DFT results

At the DFT-r2SCAN level, a Ga atom (neighbours O at 1.88, 1.89, 1.95, 1.99 and 2.09 Å; nearest metal Zn at 3.08 Å; 2.48 Å from the defect) at interstitial H (charge +1; as a hydroxyl; nearest metals Ga at 2.4 Å, Ga at 2.5 Å, Zn at 2.7 Å, Ga at 3.0 Å and Ga at 3.1 Å) in am-InGaZnO4 (remark: not checked against measurements; a learned potential made the glass; without the cell's charged background, about 0.2 eV higher per unit of positive charge; with the core hole its sign may differ) shows an initial-state Ga 1s core-level binding energy shift relative to the Ga average in the defect-free film of 0.42 eV and an initial-state Ga 1s core-level binding energy shift relative to the same atom in the defect-free structure of 0.46 eV.